Q: What does r²SCAN+rVV10 give for polar orthorhombic (Pca21) HfO2 with Ce on 3.12% of the cation sites (stress-free, one quasi-random Hf31CeO64 cell, uniform polarization reversal with oxygen crossing the cation planes, through Pbcm) (remark: not checked against measurements)?
A: The ferroelectric switching barrier is 165.9 meV per formula unit, the energy difference between the reversed and initial states at fixed dopant positions is -0.1 meV per formula unit and the ½ΔP on switching, c-axis component is 68.5 μC/cm2.

Task: estimate the r²SCAN+rVV10 result for polar orthorhombic (Pca21) HfO2 with Y on 12.5% of the cation sites and Ta on 12.5% of the cation sites (stress-free, one quasi-random Hf24Y4Ta4O64 cell, uniform polarization reversal with oxygen crossing the cation planes, through Pbcm) (remark: not checked against measurements).
Answer: ferroelectric switching barrier 150.1 meV per formula unit, energy difference between the reversed and initial states at fixed dopant positions 0.3 meV per formula unit and ½ΔP on switching, c-axis component 67.9 μC/cm2

Q: What does DFT (PBEsol) give for polar o-Hf0.5Zr0.5O2 with 6.25% of the cations replaced by Ge (ε = +1% (biaxial), (001) film, Hf15Zr15Ge2O64 SQS supercell, uniform P reversal, spacer and polar layers trading places) (remark: not checked against measurements)?
A: The ferroelectric switching barrier is 7.5 meV per formula unit, the energy difference between the reversed and initial states at fixed dopant positions is -0.4 meV per formula unit and the ½ΔP on switching, c-axis component is 41.3 μC/cm2.

Task: estimate the r²SCAN+rVV10 result for wurtzite Al0.75Sc0.25N with 4.17% B on the cation sublattice (stress-free, single Al34Sc12B2N48 special quasirandom structure, lowest-barrier path found without constraints for polarization reversal in 48 formula units) (remark: not checked against measurements).
Answer: ferroelectric switching barrier 63.1 meV per formula unit

Q: What does DFT (PBEsol) give for wurtzite GaN with 16.7% Sc on the cation sublattice ((0001) thin film, -1% epitaxial strain, one Ga40Sc8N48 SQS supercell, lowest unconstrained path found for ferroelectric switching of 48 f.u.) (remark: not checked against measurements)?
A: The ferroelectric switching barrier is 102.3 meV per formula unit.

Task: estimate the r2SCAN meta-GGA result for wurtzite AlN with 29.2% Sc on the cation sublattice (σ = 0, Al34Sc14N48 SQS (one configuration), homogeneous P reversal, wurtzite → h-BN-like → inverted wurtzite) (remark: not checked against measurements).
Answer: ferroelectric switching barrier 111.7 meV per formula unit and energy difference between the reversed and initial states at fixed dopant positions 2.4 meV per formula unit

Q: What does DFT-LDA give for polar Pca2₁ orthorhombic Hf0.5Zr0.5O2 (ε = +3% (biaxial), (111) film, Hf16Zr16O64 SQS supercell, uniform P reversal, spacer and polar layers trading places) (remark: not checked against measurements; another path to the same state is lower)?
A: The ferroelectric switching barrier is 92.4 meV per formula unit.

Task: estimate the r2SCAN meta-GGA result for wurtzite GaN with 16.7% B on the cation sublattice ((0001) thin film, -3% epitaxial strain, one Ga40B8N48 SQS supercell, lowest unconstrained path found for ferroelectric switching of 48 f.u.) (remark: not checked against measurements).
Answer: ferroelectric switching barrier 110.3 meV per formula unit